First-principles data

double perovskite Sr2AlTaO6 [Fm-3m], at 2 GPa; vdW-DF-C09; volume: 12 Å³ per atom
InAl3N2P2 [#8]; DFT-HSE06; volume: 16 Å³ per atom
Hf2RhAu3 [#99], +1% [110] uniaxial strain; HISS; volume: 18 Å³ per atom
CaV2O6 [C2/m], +0.5% uniaxial strain along [001]; MACE-MPA-0 (machine-learned potential) (remark: doubtful: it relaxed to a cell whose proportions differ from the given one's by over 8%); volume: 16 Å³ per atom
Mn2Co4In3Ga3 [I4/mmm]; DFT-r2SCAN (remark: doubtful); volume: 14 Å³ per atom
Ta2CB [#187]; AM05; volume: 13 Å³ per atom
Ge3C [#156], ε_biax = -0.8% in the (10-10) plane; r2SCAN+rVV10; volume: 17 Å³ per atom
SrMg5P4 [#164]; SG4; volume: 21 Å³ per atom
AgAuBr4 [#15]; r2SCAN+D3(BJ); volume: 28 Å³ per atom
LaAgTe [#129]; DFT-PBEsol; volume: 28 Å³ per atom
TeSe3O8 [#40]; r2SCAN+rVV10+SOC; volume: 15 Å³ per atom
FeMn2CoAl2 [#139]; r2SCAN+rVV10; volume: 13 Å³ per atom
Zr2As [#139]; PET-OMAD-S (machine-learned potential); volume: 19 Å³ per atom
Y2VFeO2Se4 [#12]; HISS (remark: doubtful: the cell isn't fully relaxed); volume: 17 Å³ per atom
BaMg2Se3 [#71]; DFT-HSE06; volume: 26 Å³ per atom
TlHgInCl6 [#149]; PET-MAD-S 1.6 (machine-learned potential); volume: 31 Å³ per atom